Simulation summary

We ran r2SCAN on Sr2YBiO2Te3 (Cm, #8) and found that its electron effective mass is 0.74 m_0.

When Cu2ZnGeS4 (P-42m, #111) is calculated with PET-OMAD-S (machine-learned potential), the arithmetic mean of the Voigt and Reuss shear moduli is 33.40 GPa, the VRH Young's modulus is 88.28 GPa, the elastic tensor component C11 is 108.5 GPa, the elastic tensor component C12 is 69.62 GPa, the elastic tensor component C13 is 68.72 GPa and the elastic tensor component C33 is 110.4 GPa.

When Y2Ga2Sn2N (I4/mmm) is calculated with PBEsol, the density of states within about 0.2 eV of the Fermi energy is 0.362 states/eV per atom.

When BaBiS3 (Pm-3m, #221) is calculated with MACE-MPA-0 (machine-learned potential), the B0 is 50 GPa.